Calculated properties

Compound  Symmetry  Case  Functional  Remark  Result
GaS (gallium monosulfide)  -  nanosheet  DFT-PBEsol  -  mean nearest-neighbour distance 2.350 Å; vertical distance between the top and bottom atoms 5.134 Å; length of lattice vector a 3.588 Å; lattice parameter b 21.47 Å; average distance from the S site to its 3 nearest neighbors 2.355 Å
NiCr<sub>2</sub>Se<sub>4</sub> (nickel chromium selenide)  Fd-3m  +1.5% uniaxial strain along [001], other dimensions held  DFT-PBE  doubtful  mean nearest-neighbour distance 2.398 Å; smallest first-neighbour distance of nickel 2.346 Å; distance from Ni to its farthest first-shell neighbor 2.346 Å
YAlN<sub>2</sub> (yttrium aluminum nitride)  P-4m2  on the lattice of YGaN2  DFT-PBEsol  -  mean nearest-neighbour distance 2.055 Å; average distance from the Al site to its 4 nearest neighbors 1.993 Å
Ge₂SbAlS₅  -  nanosheet, +0.8% in-plane biaxial strain  DFT-PBEsol  -  mean nearest-neighbour distance 2.581 Å; vertical distance between the top and bottom atoms 12.17 Å; smallest first-neighbour distance of sulfur 2.384 Å; distance from S to its farthest first-shell neighbor 2.853 Å
Sr-Zr-Co-Ni compound Sr<sub>3</sub>Zr<sub>3</sub>Co<sub>2</sub>Ni<sub>2</sub>  Cm  +1% biaxial strain in the (100) plane, other dimensions held  DFT-PBEsol  -  mean nearest-neighbour distance 2.584 Å; smallest first-neighbour distance of strontium 2.937 Å; distance from Sr to its farthest first-shell neighbor 3.263 Å
Hg2SSe  P-4m2  on the lattice of Cd2SSe  DFT-PBEsol  -  mean nearest-neighbour distance 2.553 Å; average distance from the Hg site to its 4 nearest neighbors 2.575 Å
PrLuAgZn  P4mm  on the lattice of PrScAgZn  DFT-PBEsol  -  mean nearest-neighbour distance 2.941 Å; average distance from the Lu site to its 8 nearest neighbors 2.908 Å
β-tritin tetranitride  -  -3% biaxial strain in the (0001) plane, other dimensions held  DFT-r2SCAN  -  mean nearest-neighbour distance 1.999 Å; smallest first-neighbour distance of nitrogen 1.990 Å; distance from N to its farthest first-shell neighbor 2.037 Å
TaNbVN3  P-6  +3% biaxial strain in the (11-20) plane, other dimensions held  DFT-PBEsol  -  mean nearest-neighbour distance 2.063 Å; smallest first-neighbour distance of vanadium 2.109 Å; distance from V to its farthest first-shell neighbor 2.136 Å
ZrCoH3  Cmcm  +3.38% shear strain between [001] and [010]  DFT-PBE  -  mean nearest-neighbour distance 1.745 Å; smallest first-neighbour distance of cobalt 1.604 Å; distance from Co to its farthest first-shell neighbor 1.766 Å
ordered TiV<sub>2</sub>Ta<sub>0.5</sub>Nb<sub>0.5</sub>Si<sub>4</sub>  Amm2  -2.4% uniaxial strain along [100], other dimensions held  DFT-PBEsol  -  mean nearest-neighbour distance 2.523 Å; smallest first-neighbour distance of tantalum 2.593 Å; distance from Ta to its farthest first-shell neighbor 2.997 Å
Mo-Ru-Co compound MoRu<sub>2</sub>Co  P4/mmm  on the lattice of NbRu2Co  DFT-PBE  -  mean nearest-neighbour distance 2.696 Å; average distance from the Mo site to its 12 nearest neighbors 2.697 Å
Na2TaNbO6  P4/mmm  +3.38% shear strain between [001] and [100]  DFT-PBEsol  -  mean nearest-neighbour distance 2.124 Å; smallest first-neighbour distance of tantalum 1.973 Å; distance from Ta to its farthest first-shell neighbor 1.977 Å
Y<sub>2</sub>InAs<sub>3</sub> (yttrium indium arsenide)  P-6m2  on the lattice of Y2GaAs3  DFT-PBEsol  -  mean nearest-neighbour distance 2.823 Å; average distance from the In site to its 6 nearest neighbors 2.815 Å
HfGeO<sub>4</sub> (hafnium germanate)  P-4m2  on the lattice of HfZrO4  DFT-PBE  -  mean nearest-neighbour distance 2.009 Å; average distance from the Ge site to its 4 nearest neighbors 1.998 Å
RuFeCSe  -  nanosheet  DFT-PBEsol  -  mean nearest-neighbour distance 2.101 Å; vertical distance between the top and bottom atoms 5.343 Å; length of lattice vector a 2.813 Å; lattice parameter b 5.228 Å; average distance from the Se site to its 6 nearest neighbors 2.607 Å
B2 CuZr  -  +3% biaxial strain in the (111) plane, other dimensions held  DFT (LDA)  -  mean nearest-neighbour distance 2.764 Å; smallest first-neighbour distance of copper 2.764 Å; distance from Cu to its farthest first-shell neighbor 2.838 Å
Pb<sub>3</sub>Nb<sub>2</sub>O<sub>8</sub> (lead niobium oxide)  C2  on the lattice of Pb3V2O8  DFT-PBEsol  -  mean nearest-neighbour distance 1.982 Å; average distance from the Nb site to its 4 nearest neighbors 1.860 Å
olivine-type lithium cobalt(II) phosphate  -  +3% uniaxial strain along [010], other dimensions held  DFT-PBE  -  mean nearest-neighbour distance 1.690 Å; smallest first-neighbour distance of cobalt 1.988 Å; distance from Co to its farthest first-shell neighbor 2.337 Å
SnGeSe2  -  sheet, +4.8% biaxial strain in its plane  DFT-PBE  -  mean nearest-neighbour distance 2.618 Å; vertical distance between the top and bottom atoms 2.638 Å; smallest first-neighbour distance of germanium 2.534 Å; distance from Ge to its farthest first-shell neighbor 2.719 Å
ZrTa2W3C6  Cm  +1.6% uniaxial strain along [010], other dimensions held  DFT-PBE  -  mean nearest-neighbour distance 2.174 Å; smallest first-neighbour distance of carbon 2.100 Å; distance from C to its farthest first-shell neighbor 2.359 Å
ordered TlCl<sub>0.5</sub>I<sub>0.5</sub>  Amm2  -2.4% biaxial strain in the (001) plane, other dimensions held  rev-vdW-DF2  -  mean nearest-neighbour distance 3.143 Å; smallest first-neighbour distance of iodine 3.246 Å; distance from I to its farthest first-shell neighbor 3.733 Å
BiRuFe<sub>2</sub>O<sub>6</sub> (bismuth ruthenium iron oxide)  R3  +3.6% shear strain between [0001] and [1-100]  DFT-PBE  -  mean nearest-neighbour distance 1.990 Å; smallest first-neighbour distance of oxygen 1.923 Å; distance from O to its farthest first-shell neighbor 2.373 Å
Ga<sub>4</sub>Al<sub>4</sub>NP<sub>7</sub>  Cm  +1.2% shear strain between [001] and [010]  DFT-PBE  -  mean nearest-neighbour distance 2.264 Å; smallest first-neighbour distance of phosphorus 2.339 Å; distance from P to its farthest first-shell neighbor 2.482 Å